First-principles data

| Formula | Space group | Method | Result |
|---|---|---|---|
| Y₃Ga₂Ge₃ | #108 | r2SCAN | width of hyperbolic range 0.00 eV; mean interband ε2 from 800 to 2500 nm 38 |
| AgBiGe₂O₆ | #15 | r2SCAN | electron density of states mass 2.0 m_e; effective density of conduction states at 300 K 7.2e+19 per cm³; distance to the next conduction band 0.37 eV; hole mass 3.6 m_e; hole density of states mass 3.8 m_e; effective density of valence states at 300 K 1.8e+20 per cm³ |
| NiPdGaF₆ | #15 | r²SCAN+U | calculated least direct gap 1.17 eV |
| Ag₂OF | #74 | HSE06 | calculated band gap 0.98 eV |
| BaLaCuSe₂S | #63 | r²SCAN+rVV10 | quadrupole coupling size (La) 19.8 MHz; highest NQR line (La) 4.04 MHz; field gradient Vzz (Cu) -1.17 ×10²¹ V/m²; field gradient's asymmetry (Cu) 0.24; quadrupole coupling size (Cu) 6.23 MHz; highest NQR line (Cu) 3.15 MHz |
| LaY₂ZrO | #123 | r2SCAN | plasma frequency 3.43 eV; rms Fermi velocity 3.28 ×10⁵ m/s; resistivity times mean free path 15.6 ×10⁻¹⁶ Ω m²; lowest plasma frequency 3.29 eV; highest plasma frequency 3.68 eV; resistivity times mean free path along best axis 12.4 ×10⁻¹⁶ Ω m² |
| Ba₃Pt₇Ag₂ | #166 | r2SCAN | plasma frequency 2.68 eV; rms Fermi velocity 3.72 ×10⁵ m/s; resistivity times mean free path 27.8 ×10⁻¹⁶ Ω m²; lowest plasma frequency 1.91 eV; highest plasma frequency 2.99 eV; resistivity times mean free path along best axis 23.3 ×10⁻¹⁶ Ω m² |
| Ti₂MnPtC | #123 | r2SCAN | net magnetic moment 0.00 μB/atom |